DFT results

α-cristobalite SiO₂(101) slab with single (Q3) silanols at a coverage of 4.9 nm⁻², N atom (in C8H20HfN2; bonded to 2 C and Hf; one of 2 alike) of the adsorbed product of the step O-Hf(NEt2)3* + H → O-Hf(NEt2)2* + HNEt2 (earlier: Hf(NEt2)4 binds at O-H and loses NEt2 as HNEt2), at a coverage of 0.61/nm² / r²SCAN on r²SCAN+rVV10 geometries (remark: the product may have lower forms) / ground-state q_Bader(N) -1.29 e / Bader charge of N with the core hole (hole charge included) -1.20 e / screening electrons gained by the adsorbate with the core hole (Bader count, which overstates charge transfer) 0.14 / range of initial-state N 1s core-level shifts among like atoms (max − min) 0.09 eV
the transition state in the aqueous oxidation of the Ge-Ge bond of Ge(SiH3)2(OH)-GeH3 (a cluster model of SiGe) by peracetic acid, 3 further explicit waters, etchant at 1 mol/L, one-step oxidation; at this point: 2 Ge-O bonds form, Ge-Ge breaks, O-O breaks and H transfer / B3LYP-D4/C-PCM / germanium–germanium separation along the bond to the leaving group 2.549 Å / absolute value of the imaginary frequency 486 cm^-1 / internuclear distance of the nascent Ge–O bond 2.125 Å / entering group–reaction centre–leaving group angle 63 deg
the reaction Rh(MeCp)(chd)(g) + 12 H2O(g) → Rh(s) + C6H6(g) + 6 CO2(g) + 33/2 H2(g), chd: 1,3-cyclohexadiene / RPBE//rev-vdW-DF2 (remark: this method missed its lab check, putting depositions too far uphill) / reaction energy (electronic) 4.52 eV / ΔG_rxn (200 °C, each gas at 1 bar) -3.88 eV / ΔG_rxn (300 °C, each gas at 1 bar) -5.02 eV / ΔG_rxn (400 °C, each gas at 1 bar) -6.21 eV
Si(100)-(2×1), with one F on each dimer atom, etch step (*Si)2(*SiF)SiF + F2(g) → (*Si)2SiF2 + *SiF2 (F2 breaking the Si-Si dimer bond; doped with P; P in place of a subsurface Si, two bonds from the site), 1.18 nm² cell / r²SCAN+rVV10 (remark: a state is metallic, and so sensitive to the k-mesh; for very heavy doping, and the dopant's effect is uncertain by about 0.1 eV) / ΔZPE_rxn (separated reactants → product) 0.08 eV
the reaction Mo((CH3)3CN)2Cl2* → Mo((CH3)3CN)2Cl* + Cl* on Mo(110) precovered with 2.3 (CH3)3CN per nm², 1.75 nm² cell / rev-vdW-DF2 (remark: this method missed its lab check on clean surfaces' barriers; the saddle has no imaginary mode on a rigid slab) / transition-state energy referenced to the vapor-phase reactant -3.27 eV
W(110) with 0.9×10¹⁴ cm⁻² F adsorbed on the terrace, etch step *WF5 + *F → WF6(g) (the W is an adatom, and takes F from the terrace), surface unit cell of 1.13 nm² / transition-state theory on r²SCAN+rVV10 (remark: not checked against measurements; a higher saddle may lie on the way; its electronic state is in doubt; the initial surface has a lower form; the path was followed in a higher electronic state; the products lie above the transition state; the saddle may be that of another motion) / log10 k for crossing the barrier at 25 °C (k in s⁻¹) -20.9 / log10 k for crossing the barrier at 250 °C (k in s⁻¹) -6.4 / log10 k for crossing the barrier at 600 °C (k in s⁻¹) 1.4
m-hafnium dioxide, defect pair of N at the O position and Y at the Hf position, charge -1, spin 1/2, on the O site with 4 Hf at a mean 2.20 Å, about C1 symmetry, nucleus: O with 3 Hf at 2.13 to 2.19 Å and 1 Y at 2.24 Å, 2.73 Å from the atom with the most spin / PBEsol on HSE06 geometries (remark: this charge is never the stable one) / ¹⁷O A_iso -5.20 MHz / ¹⁷O anisotropic hfi parameter (A∥ − a)/2 -4.82 MHz / quadrupolar coupling constant χ of oxygen-17 1.40 MHz / ∫(ρ↑ − ρ↓) dV over the atom's Voronoi cell 0.028 electrons
reaction AlH(acac)* → Al(acac)* + H* on Al/Ru-terminated RuAl(110), acac: acetylacetonate / harmonic transition-state theory on RPBE//rev-vdW-DF2 / log10(k1/s⁻¹), forward step, T = 200 °C 11.4 / log10(k1/s⁻¹), forward step, T = 300 °C 11.8 / log10(k1/s⁻¹), forward step, T = 400 °C 12.1